## (100)-oriented SnSi4C2Ge3 surface (Imm2), 5.2 Å thick
r²SCAN results
surface energy σ: 1.10 J m-2

## (11-20)-oriented PtBi2Se surface (R-3m), 7.9 Å thick
HSE06 results
remark: doubtful: it includes the strain energy of another functional's geometry
surface energy σ: 0.49 J m-2

## (100)-oriented Ir2Rh surface (I4/mmm), 4.0 Å thick
r²SCAN results
surface energy σ: 2.90 J m-2

## (110)-oriented Y2RuNi surface (Fm-3m), 4.7 Å thick
SevenNet-0 (machine-learned potential) results
surface energy σ: 0.86 J m-2

## (100)-oriented Ca2CdSbBi surface (Cmc21), 4.7 Å thick
HISS results
remark: doubtful: it includes the strain energy of another functional's geometry
surface energy σ: 0.73 J m-2

## (110)-oriented Ba3CuIn surface (C2/m), 8.4 Å thick
r²SCAN+SOC results
remark: doubtful: it includes the strain energy of another functional's geometry
surface energy σ: 0.35 J m-2

## (001)-oriented Al surface (P4132), 6.9 Å thick
r²SCAN results
surface energy σ: 0.94 J m-2
experimental value: Al (Fm-3m): mean surface energy 1.1 J/m² (300 K, approximate)

## (100)-oriented YCoRuGe2 surface (I-4m2), 4.0 Å thick
PBEsol+SOC results
surface energy σ: 1.82 J m-2

## (100)-oriented Sr2ScO3F surface (P4/nmm), 6.0 Å thick
SOGGA results
remark: doubtful: it includes the strain energy of another functional's geometry
surface energy σ: 0.88 J m-2

## YbAl2Ge2 (P-3m1), (0001) surface, 13.5 Å film
PET-OMat-S (machine-learned potential) results
surface energy σ: 0.82 J m-2

## (11-20)-oriented BaZrP2 surface (R-3m), 7.8 Å thick
vdW-DF-cx results
remark: doubtful: it includes the strain energy of another functional's geometry
surface energy σ: 1.02 J m-2

## BaMgSi (Pnma), (010) surface, 9.5 Å film
MACE-MPA-0 (machine-learned potential) results
surface energy σ: 0.68 J m-2